formula, functional, remark, result
"largely disordered RuSc gate on amorphous ZrO2, with 2 O/nm² at the interface", DFT (r2SCAN), a learned potential made the glass; this method failed its lab check, "effective gate work function φ_m,eff 3.539 eV"
Mo(110)/ScN(001) (rock salt type) interface, r²SCAN+rVV10 with HSE06 band edges, -, electron injection barrier -0.23 eV
Mo3Ge on a Ge(001) substrate, r²SCAN with HSE06 band edges, -, electron injection barrier 0.67 eV; hole injection barrier -0.01 eV
Ca(111) on Ga2O3(100) (β-gallia structure), r²SCAN+rVV10 with HSE06 band edges, -, electron injection barrier -0.34 eV
"F-43m GaAs(100) on F-43m BeTe(100), fit 2", r²SCAN+rVV10 with dielectric-dependent hybrid r²SCAN band edges, -, valence band offset (GaAs relative to BeTe) 0.06 eV
MgB2 on a 4H-SiC(0001) substrate, r²SCAN with HSE06 band edges, this method failed its lab check, electron injection barrier 1.89 eV; hole injection barrier 1.25 eV
Ge2ON2(110) on a ZrSiO4(110) substrate, r²SCAN+rVV10 with HSE06 band edges, -, valence band offset (Ge2ON2 relative to ZrSiO4) 2.01 eV; conduction band offset (Ge2ON2 relative to ZrSiO4) -0.02 eV
XeF4(10-2) grown on CuGaSe2(110), r²SCAN+rVV10, -, ideal work of separation (W_sep) 1.15 J m-2; d_min (film–substrate) 1.77 Å; interface dipole (ID) 2.39 eV